Simulation summary

compound	space group	system	theory	result
CoAl	P213	-	r2SCAN meta-GGA	volume per atom 11.8 A^3/atom
D019 Mg3Y	-	Mn(Mg), 1 out of 18	r2SCAN meta-GGA	density of electronic states g(E) within roughly 0.4 eV on either side of the Fermi level 0.700 states/eV per atom; spin polarization around the Fermi energy -0.78 %; total magnetization of the cell 3.66 μ_B; maximum site-projected spin moment 4.473 μ_B
BaZnAl3 (100) surface	I-4m2	film thickness 8.9 Å	r2SCAN meta-GGA	workfunction 3.50 eV
21R-SiC	-	Bi(Si) (site 2 of 7), 14.3% Bi substitution	MGGAC	total magnetization of the cell 1.003 μ_B; maximum site-projected spin moment 0.394 μ_B
Y3Sc4InN8	P-4m2	-	DD-r2SCANH	computed maximum gap around the Fermi energy 1.403 eV; computed HOMO-LUMO energy gap ΔE_HL 1.403 eV
NbRu3 (0001) surface	P63/mmc	film thickness 4.3 Å	rev-vdW-DF2	density of electronic states g(E) within roughly 0.2 eV on either side of the Fermi level 1.296 states/eV per atom
Cs2AuH5	I4mm	(100) surface, 6.2 Å film	HSE06 hybrid DFT	computed band gap 2.58 eV
Ca2HgI4	R-3m	isolated sheet, thickness of 2 layers	SCAN+rVV10	cleavage energy E_cl 0.14 J m-2